Computed values

* zirconium niobium nitride (ZrNbN$_{2}$) [P6$_{3}$/mmc]: r2SCAN calculated electronic band gap 0.00 eV
* CeB$_{2}$S [P4/mmm]: PBE calculated electronic band gap 0.00 eV
* barium praseodymium molybdenum oxide (Ba$_{2}$PrMoO$_{6}$) [C2/m]: r²SCAN+U mean atomic volume 15.8 Å³/atom
* Sc-Fe-Co compound ScFeCo$_{2}$ [Fm$\bar{3}$m]: r2SCAN mass density 6.84 g/cm³, E$_{coh}$ per atom 4.73 eV per atom, DOS at E$_{F}$ 0.26 per eV per atom
* Rh-Cu-Pb compound Rh$_{2}$CuPb [Fm$\bar{3}$m]: r2SCAN mean atomic volume 15.3 Å³/atom
* silver telluride (AgTe$_{3}$) [C2]: r2SCAN mass density 5.52 g/cm³, E$_{compound}$ − E$_{competing}$ phases 58 meV atom⁻¹, E$_{coh}$ per atom 2.40 eV per atom
* thallium gold fluoride (TlAuF$_{6}$) [R$\bar{3}$m]: r2SCAN enthalpy of formation -1.40 eV per atom
* potassium chromium silver antimonide (K$_{4}$CrAgSb$_{2}$) [Pmma]: r2SCAN largest local moment 3.99 μB, J$_{s}$ 0.00 T, energy of the lowest non-ferromagnetic order relative to the ferromagnetic state -76 meV per magnetic atom